Computed values

hexagonal CsO₂Tl (space group No. 194); r2SCAN meta-GGA; lattice thermal conductivity in its best direction at 300 K by the Boltzmann equation in r2SCAN: 3.49 W/(m K)
monoclinic BiLaS₃ (space group No. 11); r2SCAN+rVV10; lattice thermal conductivity in its best direction at 300 K by the Boltzmann equation in r2SCAN: 2.73 W/(m K)
wurtz-stannite Ag₂GeHgS₄, temperature: 300; r2SCAN meta-GGA; lattice thermal conductivity in its best direction at 300 K by the Boltzmann equation in r2SCAN: 0.45 W/(m K); mean lattice thermal conductivity with one isotope of each element at 300 K by the Boltzmann equation in r2SCAN: 0.39 W/(m K); share of the heat-carrying phonons' scattering that is by four-phonon collisions at 300 K by the Boltzmann equation in r2SCAN: 33.9 %; free path beyond which half of the heat is carried at 300 K by the Boltzmann equation in r2SCAN: 13.5 nm; lattice thermal conductivity along a at 300 K by the Boltzmann equation in r2SCAN: 0.45 W/(m K); lattice thermal conductivity along b at 300 K by the Boltzmann equation in r2SCAN: 0.32 W/(m K)
orthorhombic GeMg₂N₄Si (space group No. 31); r2SCAN meta-GGA; lattice thermal conductivity in its best direction at 300 K by the Boltzmann equation in r2SCAN: 75.03 W/(m K)
EuCd2I6 (space group P-31m), temperature: 300; r2SCAN+rVV10 (remark: without scattering by spins); lattice thermal conductivity in its best direction at 300 K by the Boltzmann equation in r2SCAN: 0.78 W/(m K); mean lattice thermal conductivity with one isotope of each element at 300 K by the Boltzmann equation in r2SCAN: 0.63 W/(m K); lattice thermal conductivity along a at 300 K by the Boltzmann equation in r2SCAN: 0.78 W/(m K); lattice thermal conductivity along b at 300 K by the Boltzmann equation in r2SCAN: 0.78 W/(m K); lattice thermal conductivity along c at 300 K by the Boltzmann equation in r2SCAN: 0.33 W/(m K)
monoclinic BiS₂ (bismuth disulfide) (space group No. 12); r2SCAN+rVV10; lattice thermal conductivity in its best direction at 300 K by the Boltzmann equation in r2SCAN: 2.50 W/(m K)
chalcopyrite BeSiAs2 (space group I-42d); r2SCAN meta-GGA; lattice thermal conductivity in its best direction at 300 K by the Boltzmann equation in r2SCAN: 124.49 W/(m K)
tetragonal AlCuTe₄Zn₂ (space group No. 82), temperature: 300; r2SCAN+rVV10; lattice thermal conductivity in its best direction at 300 K by the Boltzmann equation in r2SCAN: 12.69 W/(m K); mean lattice thermal conductivity with one isotope of each element at 300 K by the Boltzmann equation in r2SCAN: 12.90 W/(m K); share of the heat-carrying phonons' scattering that is by four-phonon collisions at 300 K by the Boltzmann equation in r2SCAN: 16.8 %; free path beyond which half of the heat is carried at 300 K by the Boltzmann equation in r2SCAN: 260.6 nm; lattice thermal conductivity along a at 300 K by the Boltzmann equation in r2SCAN: 12.69 W/(m K); lattice thermal conductivity along b at 300 K by the Boltzmann equation in r2SCAN: 12.69 W/(m K)
half-Heusler PdSnTi; r2SCAN+rVV10; lattice thermal conductivity in its best direction at 300 K by the Boltzmann equation in r2SCAN: 15.60 W/(m K)
rhombohedral CuO₃Ta (space group No. 167), temperature: 300; r2SCAN meta-GGA; lattice thermal conductivity in its best direction at 300 K by the Boltzmann equation in r2SCAN: 4.72 W/(m K); mean lattice thermal conductivity with one isotope of each element at 300 K by the Boltzmann equation in r2SCAN: 4.33 W/(m K); share of the heat-carrying phonons' scattering that is by four-phonon collisions at 300 K by the Boltzmann equation in r2SCAN: 20.3 %; free path beyond which half of the heat is carried at 300 K by the Boltzmann equation in r2SCAN: 6.1 nm; lattice thermal conductivity along a at 300 K by the Boltzmann equation in r2SCAN: 4.12 W/(m K); lattice thermal conductivity along b at 300 K by the Boltzmann equation in r2SCAN: 4.12 W/(m K)
monoclinic Cu₂In₂S₅Zn (space group No. 8); r2SCAN meta-GGA; lattice thermal conductivity in its best direction at 300 K by the Boltzmann equation in r2SCAN: 8.81 W/(m K)
orthorhombic GeO₂₀Sn₈Ti (space group No. 35), temperature: 300; r2SCAN meta-GGA; lattice thermal conductivity in its best direction at 300 K by the Boltzmann equation in r2SCAN: 20.74 W/(m K); mean lattice thermal conductivity with one isotope of each element at 300 K by the Boltzmann equation in r2SCAN: 18.53 W/(m K); share of the heat-carrying phonons' scattering that is by four-phonon collisions at 300 K by the Boltzmann equation in r2SCAN: 5.5 %; free path beyond which half of the heat is carried at 300 K by the Boltzmann equation in r2SCAN: 68.5 nm; lattice thermal conductivity along a at 300 K by the Boltzmann equation in r2SCAN: 17.46 W/(m K); lattice thermal conductivity along b at 300 K by the Boltzmann equation in r2SCAN: 15.84 W/(m K)